Mg2PdAu6 in C2/m, (010) surface, 7.9 Å film by HSE06 hybrid DFT (remark: doubtful) => density of states within about 0.2 eV of the Fermi level 0.269 states/eV per atom
orthorhombic Cu₂La₂O₅ in Pbam, (100) facet, film thickness 8.1 Å by r2SCAN meta-GGA => density of states within about 0.2 eV of the Fermi level 0.405 states/eV per atom
hexagonal AsCrTi in P6̄2m, (101̄0) facet, film thickness 17.0 Å by DFT (PBEsol) => density of states within about 0.2 eV of the Fermi level 0.659 states/eV per atom, spin polarisation near the Fermi level -18.49 %, largest spin moment on one atom 2.165 μB
tetragonal AuPtTi in P4/nmm, (100) facet, film thickness 10.1 Å by DFT (PBEsol) => density of states within about 0.2 eV of the Fermi level 0.783 states/eV per atom
VIr5 in Cmmm, (100) surface, 5.7 Å film by DFT (PBEsol) => density of states within about 0.2 eV of the Fermi level 1.254 states/eV per atom
tetragonal CuSr₂ in I4/mcm, (101) facet, film thickness 10.3 Å by HISS => density of states within about 0.2 eV of the Fermi level 0.718 states/eV per atom
orthorhombic AlGeSc in Cmcm, (010) facet, film thickness 19.6 Å by r2SCAN meta-GGA => density of states within about 0.2 eV of the Fermi level 0.308 states/eV per atom
tetragonal AlGa₂LaMg in I4̄m2, (100) facet, film thickness 8.6 Å by r2SCAN+SOC => density of states within about 0.2 eV of the Fermi level 0.534 states/eV per atom
ErMn2Si2 in I4/mmm, (100) surface, 3.8 Å film by r2SCAN+SOC (remark: doubtful) => density of states within about 0.2 eV of the Fermi level 0.762 states/eV per atom
Au₄BiPd₄, slab cut parallel to the (100) plane, film thickness ~9 Å, plane indexed on the ordered lattice, Cu replacing the outermost Au atoms by DFT (PBEsol) => density of states within about 0.2 eV of the Fermi level 0.530 states/eV per atom
orthorhombic Ba₃Ge₄ in Immm, (100) facet, film thickness 10.6 Å by r2SCAN meta-GGA => density of states within about 0.2 eV of the Fermi level 0.365 states/eV per atom
orthorhombic bismuth manganite (BiMnO₃) in Pnma, (100) facet, film thickness 11.2 Å by DFT-LDA => density of states within about 0.2 eV of the Fermi level 0.150 states/eV per atom, spin polarisation near the Fermi level 100 %, largest spin moment on one atom 3.567 μB
Ta2Ti3C5 in Immm by HSE06 hybrid DFT => density of states within about 0.2 eV of the Fermi level 0.224 states/eV per atom
WPt2Cu in P4/mmm by DFT (PBEsol) => density of states within about 0.2 eV of the Fermi level 0.438 states/eV per atom, mean Fermi velocity 5.925 10⁵ m/s, shear modulus (Hill average) 120.8 GPa, Young's modulus (Hill average) 313.9 GPa, elastic constant C11 467.9 GPa, elastic constant C12 123.4 GPa
hexagonal Sc₈Te in P6̄2m, (101̄0) facet, film thickness 7.2 Å by DFT (PBEsol) => density of states within about 0.2 eV of the Fermi level 1.673 states/eV per atom
AlPd, slab cut parallel to the (110) plane, slab thickness of about 10 Å by DFT (PBEsol) => density of states within about 0.2 eV of the Fermi level 0.431 states/eV per atom
monoclinic Ir₃Zn₇ in C2/m, (100) facet, film thickness 13.3 Å by r2SCAN meta-GGA => density of states within about 0.2 eV of the Fermi level 0.305 states/eV per atom
tetragonal CuNiTe in P4/nmm by r2SCAN+rVV10 => density of states within about 0.2 eV of the Fermi level 0.462 states/eV per atom
tetragonal vanadium digermanide (VGe₂) in I4/mmm by DFT (PBEsol) => density of states within about 0.2 eV of the Fermi level 0.426 states/eV per atom, mean Fermi velocity 4.849 10⁵ m/s
tetragonal Co₃Ti₄W in P4/mmm, (110) facet, film thickness 6.4 Å by DFT (PBEsol) => density of states within about 0.2 eV of the Fermi level 1.082 states/eV per atom
trigonal AgIr₂Mg₆ in P3̄m1, (0001) facet, film thickness 8.5 Å by HSE12s => density of states within about 0.2 eV of the Fermi level 0.275 states/eV per atom
tetragonal Ca₂Ga₂Sr in I4/mmm, (100) facet, film thickness 12.1 Å by r2SCAN meta-GGA => density of states within about 0.2 eV of the Fermi level 0.757 states/eV per atom
Bi2AsTe in R-3m, (10-10) surface, 3.9 Å film by r2SCAN+SOC (remark: doubtful) => density of states within about 0.2 eV of the Fermi level 0.530 states/eV per atom
As₂BaIrRu, slab cut parallel to the (100) plane, slab thickness of about 8 Å by DFT (PBEsol) => density of states within about 0.2 eV of the Fermi level 0.642 states/eV per atom